formula	case	method	Bader atomic charge of the Ru atom taking part in the reaction, at the transition state [e]	Bader atomic charge of the C atom taking part in the reaction, at the transition state [e]	Bader atomic charge of the H atom taking part in the reaction, at the transition state [e]
clean (0001) surface of ruthenium	reaction Ru(EtCp)(dmpd) → C14H19Ru* + H* (by C-H scission; Ru(EtCp)(dmpd) = (2,4-dimethylpentadienyl)(ethylcyclopentadienyl)ruthenium) at a full inhibitor layer of butanal (bound by butanal → C4H7O* + ½ H2; 3.8 per nm²), less one molecule per cell,, slab cell with a surface area of 1.57 nm²	r2SCAN+rVV10	0.09	-0.14	-0.06